Computed values

According to HSE06 with spin-orbit coupling, PbSnC<sub>4</sub>N<sub>2</sub>H<sub>16</sub>I<sub>4</sub>Br<sub>2</sub> (P1) has a band gap with spin-orbit coupling in HSE06 of 1.45 eV, a spin splitting at the valence edge in HSE06 of 43 meV, a linear coefficient of the valence edge's spin splitting in HSE06 of 0.96 eV Å, a share of Rashba's pattern in the valence edge's spins in HSE06 of 64 %, a share of the valence edge's spins on one axis in HSE06 of 87 % and an overall share of the valence edge's spins on one axis in HSE06 of 86 %.
At the HSE06 with spin-orbit coupling level, Sr<sub>6</sub>BiS<sub>2</sub>ClF<sub>10</sub> (I4mm) shows a band gap with spin-orbit coupling in HSE06 of 0.75 eV, a spin splitting at the valence edge in HSE06 of 179 meV, a linear coefficient of the valence edge's spin splitting in HSE06 of 3.01 eV Å, a share of Rashba's pattern in the valence edge's spins in HSE06 of 97 %, a share of the valence edge's spins on one axis in HSE06 of 67 % and an overall share of the valence edge's spins on one axis in HSE06 of 50 %.
According to HSE06 with spin-orbit coupling, Ge3As2Te6 (R3m) has a band gap with spin-orbit coupling in HSE06 of 0.00 eV.
According to HSE06 with spin-orbit coupling, PbAl<sub>6</sub>P<sub>6</sub>Se<sub>2</sub>S<sub>24</sub> (P1) has a band gap with spin-orbit coupling in HSE06 of 1.89 eV, a spin splitting at the valence edge in HSE06 of 20 meV, a linear coefficient of the valence edge's spin splitting in HSE06 of 0.35 eV Å, a share of Rashba's pattern in the valence edge's spins in HSE06 of 15 %, a share of the valence edge's spins on one axis in HSE06 of 96 % and an overall share of the valence edge's spins on one axis in HSE06 of 95 %.
At the HSE06 with spin-orbit coupling level, Ag<sub>2</sub>Bi<sub>4</sub>WO<sub>10</sub> (Pc) shows a band gap with spin-orbit coupling in HSE06 of 2.12 eV, a spin splitting at the valence edge in HSE06 of 1 meV, a linear coefficient of the valence edge's spin splitting in HSE06 of 0.02 eV Å, a share of Rashba's pattern in the valence edge's spins in HSE06 of 0.00 %, a spin splitting at the conduction edge in HSE06 of 0.000 meV and a linear coefficient of the conduction edge's spin splitting in HSE06 of 0.08 eV Å.